At the r²SCAN level, the 119Sn nuclear gamma resonance (NGR) spectrum of Ni15Zn4Sn (#123) shows an isomer shift (IS) at the Sn site relative to CaSnO3 or SnO2 of 1.39 mm/s, a Sn Mössbauer ΔE_Q of -0.10 mm/s, a zz component of the Sn electric-field-gradient tensor in its principal axis system of 1.17 ×10²¹ V/m² and a Sn quadrupolar asymmetry parameter η_Q of 0.00. At the r2SCAN+rVV10 level, the 119Sn nuclear gamma resonance (NGR) spectrum of Sr4SnS5 (#79) shows an isomer shift (IS) at the Sn site relative to CaSnO3 or SnO2 of 3.76 mm/s, a Sn Mössbauer ΔE_Q of 1.36 mm/s, a zz component of the Sn electric-field-gradient tensor in its principal axis system of -16.4 ×10²¹ V/m² and a Sn quadrupolar asymmetry parameter η_Q of 0.00. At the r²SCAN level, the 119Sn nuclear gamma resonance (NGR) spectrum of Ca7Sn2GeN2 (#65) shows an isomer shift (IS) at the Sn site relative to CaSnO3 or SnO2 of 2.01 mm/s, a Sn Mössbauer ΔE_Q of 2.26 mm/s, a zz component of the Sn electric-field-gradient tensor in its principal axis system of -26.7 ×10²¹ V/m² and a Sn quadrupolar asymmetry parameter η_Q of 0.37. At the r²SCAN level, the 119Sn nuclear gamma resonance (NGR) spectrum of Ga4SnS7 (#7) shows an isomer shift (IS) at the Sn site relative to CaSnO3 or SnO2 of 3.53 mm/s, a Sn Mössbauer ΔE_Q of 1.30 mm/s, a zz component of the Sn electric-field-gradient tensor in its principal axis system of -15.0 ×10²¹ V/m² and a Sn quadrupolar asymmetry parameter η_Q of 0.52. According to r²SCAN, the 119Sn nuclear gamma resonance (NGR) spectrum of Nb6SnTe (#200) has an isomer shift (IS) at the Sn site relative to CaSnO3 or SnO2 of 1.37 mm/s and a Sn Mössbauer ΔE_Q of 0.00 mm/s. At the r2SCAN+rVV10 level, the 119Sn nuclear gamma resonance (NGR) spectrum of LiAgSnCl4 (#74) shows an isomer shift (IS) at the Sn site relative to CaSnO3 or SnO2 of 4.41 mm/s, a Sn Mössbauer ΔE_Q of 0.22 mm/s, a zz component of the Sn electric-field-gradient tensor in its principal axis system of -2.59 ×10²¹ V/m² and a Sn quadrupolar asymmetry parameter η_Q of 0.17. According to r²SCAN, the 119Sn nuclear gamma resonance (NGR) spectrum of Ba5In5Sn (#187) has an isomer shift (IS) at the Sn site relative to CaSnO3 or SnO2 of 2.02 mm/s and a Sn Mössbauer ΔE_Q of 0.01 mm/s. According to r²SCAN, the 119Sn nuclear gamma resonance (NGR) spectrum of Rh5Sn2Ge (#55) has an isomer shift (IS) at the Sn site relative to CaSnO3 or SnO2 of 1.38 mm/s, a Sn Mössbauer ΔE_Q of -0.93 mm/s, a zz component of the Sn electric-field-gradient tensor in its principal axis system of 11.1 ×10²¹ V/m² and a Sn quadrupolar asymmetry parameter η_Q of 0.29. According to r²SCAN, the 119Sn nuclear gamma resonance (NGR) spectrum of NaSn(CO3)(PO4) (#11) has an isomer shift (IS) at the Sn site relative to CaSnO3 or SnO2 of -0.07 mm/s, a Sn Mössbauer ΔE_Q of 0.61 mm/s, a zz component of the Sn electric-field-gradient tensor in its principal axis system of -7.21 ×10²¹ V/m² and a Sn quadrupolar asymmetry parameter η_Q of 0.30. According to r2SCAN+rVV10, the 119Sn nuclear gamma resonance (NGR) spectrum of NaAgSnCl6 (#163) has an isomer shift (IS) at the Sn site relative to CaSnO3 or SnO2 of 0.78 mm/s, a Sn Mössbauer ΔE_Q of -0.02 mm/s, a zz component of the Sn electric-field-gradient tensor in its principal axis system of 0.27 ×10²¹ V/m² and a Sn quadrupolar asymmetry parameter η_Q of 0.00. At the r²SCAN level, the 119Sn nuclear gamma resonance (NGR) spectrum of Sr2Au3Ga4Sn (#115) shows an isomer shift (IS) at the Sn site relative to CaSnO3 or SnO2 of 2.10 mm/s, a Sn Mössbauer ΔE_Q of 1.20 mm/s, a zz component of the Sn electric-field-gradient tensor in its principal axis system of -14.5 ×10²¹ V/m² and a Sn quadrupolar asymmetry parameter η_Q of 0.00. At the r²SCAN level, the 119Sn nuclear gamma resonance (NGR) spectrum of SrPd2Sn (#166) shows an isomer shift (IS) at the Sn site relative to CaSnO3 or SnO2 of 1.63 mm/s, a Sn Mössbauer ΔE_Q of -1.51 mm/s, a zz component of the Sn electric-field-gradient tensor in its principal axis system of 18.2 ×10²¹ V/m² and a Sn quadrupolar asymmetry parameter η_Q of 0.00.